Simulation summary

Calculations on the reaction O-[C6H15Si]* + Ru(EtCp)2 → O-Ru(EtCp)* + [C6H15Si]EtCp (Ru(EtCp)2 = bis(ethylcyclopentadienyl)ruthenium) at a full inhibitor layer of butyl(dimethylamino)dimethylsilane (bound by SiMe2(nBu)(NMe2) + H* → SiC6H15* + C2H7N; 2.1 per nm²), less one molecule per cell, on amorphous SiO2 with 4.1 OH per 100 Å² of surface (1.45 nm² supercell, gas pressure 10 Pa) with transition-state theory on optB88-vdW//r2SCAN+rVV10 (remark: not checked against measurements; a higher saddle may lie on the way; from a constrained structure, not a true saddle; one patch of a glass that a learned potential made; the slab has a lower form; with estimated vibrations) yield a log10 of the first-order rate constant for reaction of the adsorbed species, in s⁻¹, at 250 °C of -27.1.
With LAK on r2SCAN geometries, we obtain for an O atom (bonded to 3 Ga; 3.38 Å from the defect) at interstitial H (charge -1; as H on metal; nearest metals Ga at 1.6 Å, Zn at 2.0 Å, Zn at 2.4 Å, Ga at 3.1 Å and Zn at 3.1 Å) in amorphous InGaZnO4 generated with a cooling rate of 3 K/ps (remark: such values missed their lab check; a learned potential made the glass; usually not the lowest form at this charge) a ¹⁷O C_Q of 5.26 MHz.
With rev-vdW-DF2//r2SCAN+rVV10, we obtain for the reaction Hf(TMEDA)* + 4 F* → Hf vacancy + HfF4(TMEDA)(g) (TMEDA = tetramethylethylenediamine) at a top Hf atom (originally bonded to already come out onto the surface, 6.3 Å from its site, and has 6 F) on fluorinated (-111) surface of monoclinic HfO2 with 18.3 F atoms per nm² (1.31 nm² cell of a rebuilt version of the surface) (remark: not checked against measurements; the surface has many rebuilt forms, and lower ones may exist; the surface is metastable, as it has a lower form) an energy cost of releasing the etch product from the surface into the gas phase of 2.80 eV.